Q: What does LAK on r²SCAN geometries give for an O atom (bonded to 2 Ga and 2 Zn; 3.09 Å from the defect) at an O vacancy holding one H (charge -1; as H on metal; the missing O was bonded to 2 In and 2 Zn; nearest metals Zn at 1.7 Å, Zn at 1.9 Å, In at 2.7 Å, In at 2.7 Å and Ga at 3.2 Å) in amorphous InGaZnO4 cooled from the melt at 270 K/ps (remark: such values missed their lab check; a learned potential made the glass; metals trap two of the electrons, and in HSE06 such forms are almost never as stable as charge +1; includes a lasting rearrangement of the glass)?
A: The electric quadrupole coupling constant C_Q of the O-17 nucleus is -2.43 MHz.

Q: What does LAK on r²SCAN geometries give for an O atom (bonded to 1 In, 1 Ga and 1 Zn; 3.79 Å from the defect) at interstitial H (charge -1; as a hydroxyl; nearest metals In at 2.4 Å, Zn at 2.5 Å, In at 2.5 Å, In at 2.8 Å and In at 2.9 Å) in amorphous In-Ga-Zn-O (In:Ga:Zn = 4:1:1) (remark: such values missed their lab check; a learned potential made the glass; metals trap two of the electrons, and in HSE06 such forms are almost never as stable as charge +1; includes a lasting rearrangement of the glass)?
A: The electric quadrupole coupling constant C_Q of the O-17 nucleus is 4.14 MHz.

Task: estimate the r2SCAN result for an O atom (bonded to 2 Ga and 1 Zn at 1.83 to 1.96 Å) (the lower in coupling of 2 such) in amorphous In-Ga-Zn oxide (In:Ga:Zn = 1:3:2) (defect-free, quenched sample 7) (remark: such values missed their lab check; a learned potential made the glass).
Answer: electric quadrupole coupling constant C_Q of the O-17 nucleus 4.50 MHz and EFG asymmetry parameter η 0.27

Q: What does r2SCAN give for an O atom (bonded to 3 In and 1 Zn; to 2 In and 1 Zn without the defect; 3.26 Å from the defect) at interstitial H (charge -1; as a hydroxyl; nearest metals Zn at 2.3 Å, Ga at 2.3 Å, Zn at 2.6 Å, Zn at 2.7 Å and In at 2.7 Å) in amorphous In-Ga-Zn-O (In:Ga:Zn = 4:2:3) (remark: such values missed their lab check; a learned potential made the glass; metals trap two of the electrons, and in HSE06 such forms are almost never as stable as charge +1; the sign means little, as η is near 1)?
A: The electric quadrupole coupling constant C_Q of the O-17 nucleus is -3.18 MHz and the EFG asymmetry parameter η is 0.91.

Task: estimate the HSE06 on r²SCAN geometries result for an O atom (bonded to 2 In and 1 Zn; 1.47 Å from the defect) at interstitial H (charge +1; as a hydroxyl; nearest metals Zn at 2.2 Å, Zn at 2.3 Å, In at 2.4 Å, Zn at 2.8 Å and In at 2.9 Å) in a-In-Zn-O (cation ratio In:Zn = 1:1) (remark: such values missed their lab check; a learned potential made the glass).
Answer: electric quadrupole coupling constant C_Q of the O-17 nucleus 3.36 MHz

Task: estimate the LAK on r²SCAN geometries result for an O atom (bonded to 2 In and 1 Ga; 2.61 Å from the defect) at an O vacancy (charge +2; the missing O was bonded to 2 In and 2 Ga; nearest metals In at 2.2 Å, Ga at 2.4 Å, In at 2.5 Å, Ga at 2.6 Å and Ga at 3.4 Å) in amorphous In-Ga oxide (In:Ga = 3:1) (remark: such values missed their lab check; a learned potential made the glass; includes a lasting rearrangement of the glass).
Answer: electric quadrupole coupling constant C_Q of the O-17 nucleus 3.87 MHz

Task: estimate the HSE06 on r²SCAN geometries result for an O atom (bonded to 1 In and 3 Zn; 2.99 Å from the defect) at an O vacancy holding one H (charge -1; as H on metal; the missing O was bonded to 1 In, 1 Ga and 1 Zn; nearest metals Zn at 1.9 Å, In at 2.2 Å, Ga at 2.4 Å, Ga at 3.0 Å and Ga at 3.4 Å) in amorphous In-Ga-Zn-O (In:Ga:Zn = 2:1:1) (remark: such values missed their lab check; a learned potential made the glass; metals trap two of the electrons, and in HSE06 such forms are almost never as stable as charge +1; includes a lasting rearrangement of the glass).
Answer: electric quadrupole coupling constant C_Q of the O-17 nucleus -2.58 MHz

Task: estimate the HSE06 on r²SCAN geometries result for an O atom (bonded to 4 In; to 3 In without the defect; 2.85 Å from the defect) at an O vacancy holding two H (charge 0; as two H on metals; the missing O was bonded to 3 In and 1 Zn; nearest metals In at 2.1 Å, In at 2.2 Å, Zn at 2.3 Å, In at 3.1 Å and In at 3.2 Å) in amorphous In-Ga-Zn-O (In:Ga:Zn = 10:1:1) (remark: such values missed their lab check; a learned potential made the glass; the sign means little, as η is near 1).
Answer: electric quadrupole coupling constant C_Q of the O-17 nucleus 2.21 MHz

Q: What does r²SCAN with semicore states give for an O atom (bonded to 1 In and 2 Ga at 1.84 to 2.03 Å) in amorphous In-Ga-Zn-O (In:Ga:Zn = 2:2:1) (defect-free, melt-quenched sample 1) (remark: such values missed their lab check; a learned potential made the glass)?
A: The electric quadrupole coupling constant C_Q of the O-17 nucleus is 5.02 MHz.

Task: estimate the r2SCAN result for an O atom (bonded to 1 In and 4 Zn at 1.98 to 2.29 Å) in a-In-Zn-O (cation ratio In:Zn = 1:3) (defect-free, melt-quenched sample 2) (remark: such values missed their lab check; a learned potential made the glass).
Answer: electric quadrupole coupling constant C_Q of the O-17 nucleus -1.64 MHz and EFG asymmetry parameter η 0.71

Q: What does r2SCAN give for an O atom (bonded to 2 In and 1 Ga at 1.87 to 2.15 Å) in amorphous In-Ga-Zn oxide (In:Ga:Zn = 1:4:1) (defect-free, quenched sample 1) (remark: such values missed their lab check; a learned potential made the glass)?
A: The electric quadrupole coupling constant C_Q of the O-17 nucleus is 4.26 MHz and the EFG asymmetry parameter η is 0.32.

Task: estimate the r2SCAN result for an O atom (neighbours In at 2.12 Å (which has 6 O), In at 2.13 Å (6 O), In at 2.14 Å (4 O); 2.59 Å from the defect) at interstitial H (charge -1; as H on metal; nearest metals In at 1.8 Å, Ga at 1.9 Å, In at 2.8 Å, In at 3.0 Å and In at 3.2 Å) in amorphous In-Ga-Zn-O (In:Ga:Zn = 3:1:1) (remark: such values missed their lab check; a learned potential made the glass; usually not the lowest form at this charge).
Answer: electric quadrupole coupling constant C_Q of the O-17 nucleus 4.68 MHz and EFG asymmetry parameter η 0.33

Q: What does r2SCAN give for an O atom (bonded to 1 Ga and 2 Zn; 2.57 Å from the defect) at an O vacancy (charge 0; the missing O was bonded to 2 Ga and 2 Zn; nearest metals Ga at 1.4 Å, Ga at 1.6 Å, Zn at 2.3 Å, Zn at 2.8 Å and Zn at 2.9 Å) in a-Ga-Zn-O (cation ratio Ga:Zn = 1:1) (remark: such values missed their lab check; a learned potential made the glass)?
A: The electric quadrupole coupling constant C_Q of the O-17 nucleus is 5.43 MHz and the EFG asymmetry parameter η is 0.24.

Task: estimate the HSE06 on r²SCAN geometries result for an O atom (bonded to 2 In and 2 Zn; 3.37 Å from the defect) at an O vacancy holding two H (charge +2; as one H on metal and a hydroxyl; the missing O was bonded to 4 Zn; nearest metals Zn at 2.0 Å, Zn at 2.3 Å, Zn at 2.3 Å, Zn at 2.3 Å and Zn at 3.5 Å) in amorphous In-Ga-Zn oxide (In:Ga:Zn = 1:1:4) (remark: such values missed their lab check; a learned potential made the glass).
Answer: electric quadrupole coupling constant C_Q of the O-17 nucleus -2.23 MHz

Task: estimate the r²SCAN with semicore states result for an O atom (bonded to 2 Ga and 1 Zn at 1.79 to 1.95 Å) in amorphous In-Ga-Zn-O (In:Ga:Zn = 3:2:1) (defect-free, melt-quenched sample 1) (remark: such values missed their lab check; a learned potential made the glass).
Answer: electric quadrupole coupling constant C_Q of the O-17 nucleus 4.03 MHz

Q: What does HSE06 on r²SCAN geometries give for an O atom (bonded to 2 In, 1 Ga and 1 Zn at 1.96 to 2.53 Å) in amorphous In-Ga-Zn-O (In:Ga:Zn = 5:1:3) (defect-free, melt-quenched sample 4) (remark: such values missed their lab check; a learned potential made the glass; the sign means little, as η is near 1)?
A: The electric quadrupole coupling constant C_Q of the O-17 nucleus is -2.79 MHz.